First-principles data

Crystal & Symmetry & Theory & Remark & Result \\
\hline
ordered Cd0.5Zn0.5O & P-4m2, tetragonal & GGA-PBEsol & - & lowest q = 0 optical phonon frequency ν_opt (minus sign if imaginary) 93.19 cm^-1 \\
Ni2Pd & P-6m2, hexagonal & SevenNet-l3i5 (machine-learned potential) & without LO-TO splitting & ω_max(Γ) 303 cm^-1 \\